DFT results

Calculations on AlLa2N5W (Cc, monoclinic) with r2SCAN meta-GGA yield a volume of 15.1 Å3/atom.

With HSE06 hybrid DFT, we obtain for MgO4Ta2 (Pnnm, orthorhombic) a computed smallest direct gap of 2.55 eV.

Calculations on AlSi6 (Amm2) with r2SCAN meta-GGA yield a magnetization M of 0.00 μB per atom.

With r2SCAN meta-GGA, we obtain for Cu2O5Ru2 (Pmmn, orthorhombic) a ρ of 6.01 g/cm³, a formation energy ΔE_cp relative to the most competing phases of 117 meV/atom and a cohesive energy E_c of 4.69 eV per atom.